Simulation summary

[r2SCAN] beta-Si3N4 (space group P6_3/m), mercury at the silicon position (Hg_Si), total magnetic moment 1 μB for q = -1 and 0 μB for q = -2 (remark: such barriers missed their lab check, and real ones can be far lower): Marcus capture barrier (hole capture at charge -2) = 0.23 eV